Simulation summary

[HSE06@PBE] CaAsTe3 (R-3), sheet, 3 layers: ionization potential = 5.80 eV